First-principles data

| Crystal | Space group | Method | Remark | Formation energy [eV per atom] |
|---|---|---|---|---|
| B19 VPt | - | r²SCAN | - | -0.57 |
| Ba3Bi2O8 | R-3m | PBEsol | - | -1.79 |
| orthorhombic Ba2MgS3 | Immm, orthorhombic | PBEsol | - | -1.78 |
| triclinic K3ZnF6 | P-1, triclinic | vdW-DF3-opt1 | - | -2.51 |
| SnGe3S2Se6 | Pm | optB88-vdW | - | -0.19 |
| tetragonal Pd2Ge | P4/nmm, tetragonal | PET-OMat-S (machine-learned potential) | - | -0.48 |
| Ag4Al | Immm | LDA | doubtful: it includes the strain energy of another functional's geometry | -0.05 |
| trigonal LiPd2Ni9 | P-3m1, trigonal | PBEsol | - | 0.03 |
| Ni2Al | P-62m | AM05 | doubtful: it includes the strain energy of another functional's geometry | -0.43 |
| SnSiC3 | R-3m | HSE06 | doubtful: it includes the strain energy of another functional's geometry | 0.87 |
| BaCd2 | P6/mmm | PET-OMat-S (machine-learned potential) | doubtful: it relaxed to a cell whose proportions differ from the given one's by over 8% | -0.35 |
| tetragonal ZrZn | P4/mmm, tetragonal | PET-OMAD-S (machine-learned potential) | - | -0.30 |